Simulation summary

DFT-r2SCAN predicts that Mg2Ag3Al [Cmmm] has a zz component of the Al electric-field-gradient tensor in its principal axis system of -0.16 ×10²¹ V/m², an EFG asymmetry parameter η at the Al site of 0.62, an Al NQCC (absolute value) of 0.583 MHz and a max. NQR freq. (Al) of 0.164 MHz.
r²SCAN+rVV10 gives BrClSi [Cc, monoclinic] an effective mass of electrons along the crystallographic c axis of 0.17 m_e and an effective mass of electrons normal to the (100) plane of 2.8 m_e.
DFT-r2SCAN gives ClCuLaO$_{7}$Ta$_{2}$ [P4/mmm, tetragonal] an in-plane (ab) electron effective mass of 3.0 m_e and an effective mass of electrons along the crystallographic c axis of 4.1 m_e.
DFT-r2SCAN gives lanthanum scandium borate [C2/c, monoclinic] an electron effective mass m$_{e}$* at 8° to [10−1] of 32 m_e and an electron effective mass m$_{e}$* at 17° to [101] of 44 m_e.
r²SCAN shifted to the HSE06 gap predicts that NaSmTiO4 [P4/nmm] has a n$_{⊥c}$ (λ = 589 nm) of 2.01 and an index of refraction for c-polarized light (589 nm) of 2.08.
r²SCAN+rVV10 predicts that Rb2InSb2 [C2/m] has a centre of gravity of the occupied Sb 5s states with respect to the Fermi energy of -9.04 eV, a Sb 5p electron count per atom (filled states) of 3.9 and a centre of gravity of the occupied Sb 5p states with respect to the Fermi energy of -2.12 eV.
r²SCAN+rVV10 gives Cl$_{6}$K$_{2}$Pu [P-1, triclinic] a shear modulus μ of 2.9 GPa, a Young's modulus of 8.1 GPa, a ν of 0.41, a density of 3.38 g cm⁻³, a K of 14.4 GPa and an A$_{U}$ of 6.5.
DFT-r2SCAN predicts that Rh$_{3}$TaZr$_{2}$ [Immm, orthorhombic] has a theoretical E$_{g}$^SOC of 0.00 eV.